CsTlHgS2 (P2/c); r²SCAN+rVV10; Vzz(Hg) -68.9 ×10²¹ V/m²; asymmetry parameter of the electric field gradient at Hg 0.07; absolute value of the nuclear quadrupole coupling constant of mercury 645 MHz; max. NQR freq. (Hg) 323 MHz